DFT results

| Formula | Symmetry | Functional | Formation energy [eV per atom] |
|---|---|---|---|
| BO₆Sc₃ | Pnma | r2SCAN meta-GGA | -3.54 |